Simulation summary

| Compound | Space group | System | Theory | Remark | Substitutional energy [eV] |
|---|---|---|---|---|---|
| In2GaAl3N6 | P3m1 | P substituting for N (site 4 of 6), 1 in 18 | r2SCAN+D3(BJ)-ATM | doubtful: it includes the strain energy of another functional's geometry | 2.78 |